With HSE06 ΔSCF on r²SCAN+rVV10 geometries, we obtain for a Zr atom (in Cl2Zr; bonded to 2 Cl, and to 2 O of the surface) of the adsorbed product of the step O-H* + O-ZrCl3* → (O)2ZrCl2* + HCl (earlier: ZrCl4 binds at O-H and loses Cl as HCl) on a-SiO2 with OH coverage of 4.1 nm⁻² (coverage 0.69 per nm²) (remark: not checked against measurements; one small patch, and a learned potential made the glass; the surface is metastable, as it has a lower form; the product may have lower forms; less sure for a transition metal in a compound) a ΔBE(Zr 3d5/2) vs. gas-phase ZrCl4 (reference Zr bonded to 4 Cl) of -0.73 eV.
Calculations on a surface Zr atom (bonded to 6 O; 1.4 Å below the surface's top heavy atom; one of 9 alike) of clean monoclinic ZrO2(-111) slab with PBEsol ΔSCF on r²SCAN+rVV10 geometries (remark: its lab check passed, but had no case like this; less sure for a transition metal in a compound) yield a Zr 3d5/2 BE shift from the substrate signal of 0.03 eV.
Calculations on a Zr atom (bonded to 4 F, and to 3 O of the surface) of intact adsorbed ZrF4 on hydroxylated α-Al2O3(0001) termination with 15.3 μ-OH/nm² (coverage 0.73 per nm²) with HSE06 ΔSCF on r²SCAN+rVV10 geometries (remark: not checked against measurements; less sure for a transition metal in a compound) yield a ΔBE(Zr 3d5/2) vs. gas-phase ZrF4 (reference Zr bonded to 4 F) of -4.22 eV.